Calculated properties

harmonic transition-state theory on optB88-vdW//rev-vdW-DF2 run on step in which adsorbed CH2CH(CH)O and adsorbed O react to give adsorbed CHCH(CH)O and adsorbed OH on Ir(100) (remark: the same calculation in rev-vdW-DF2 missed its lab check on barriers) finished: log10(k_f/s⁻¹) at 200 °C, per site at unit coverages = 2.4, log10(k_f/s⁻¹) at 300 °C, per site at unit coverages = 4.3, log10(k_f/s⁻¹) at 400 °C, per site at unit coverages = 5.6, log10 of the reverse rate constant in s⁻¹ at 300 °C, per site at unit coverages = 3.9
harmonic transition-state theory on RPBE//rev-vdW-DF2 run on AlH2* → AlH* + H* on Al/Ru-terminated RuAl(110) finished: 200 °C forward rate constant, log10(k/s⁻¹) = 12.8, 300 °C forward rate constant, log10(k/s⁻¹) = 12.9, 400 °C forward rate constant, log10(k/s⁻¹) = 13.0, log10 of the reverse rate constant in s⁻¹ at 300 °C, per site at unit coverages = 13.0
harmonic transition-state theory on optB88-vdW//rev-vdW-DF2 run on reaction RuCl4* + B* → RuCl3* + BCl* on Ru(0001) precovered with 23.6 B per nm², simulation cell of 1.02 nm² in the surface plane (remark: the same calculation in rev-vdW-DF2 missed its lab check on clean surfaces' barriers; the surface itself rearranges; a bond is so stretched that an adsorbate may be little more than its pieces; an adsorbed state may be short-lived; the layer has a lower arrangement that the search missed; the barrier may be far too high, as the path may not begin at the reactant's lowest pose; the search may have missed a lower arrangement of the layer; the barrier may be far too high, as the top wasn't joined to the reactant; the barrier may be too low, as DFT didn't follow the whole path; no saddle, as the path falls straight to the products; may be too fast, as any rise to the separated fragments isn't counted) finished: log10(k_f/s⁻¹) at 200 °C, per site at unit coverages = 6.5, log10(k_f/s⁻¹) at 300 °C, per site at unit coverages = 7.7, log10(k_f/s⁻¹) at 400 °C, per site at unit coverages = 8.5
harmonic transition-state theory on optB88-vdW//rev-vdW-DF2 run on SiF3CH3* → SiF2CH3* + F* on the Ni/Si-terminated NiSi(010) surface (lattice parameters b < a < c) (remark: the same calculation in rev-vdW-DF2 missed its lab check on barriers) finished: 200 °C forward rate constant, log10(k/s⁻¹) = 3.2, 300 °C forward rate constant, log10(k/s⁻¹) = 4.7, 400 °C forward rate constant, log10(k/s⁻¹) = 5.8, log10 of the reverse rate constant in s⁻¹ at 300 °C, per site at unit coverages = 0.4, log10 γ at 300 °C, γ = reaction probability per gas-surface collision = -7.9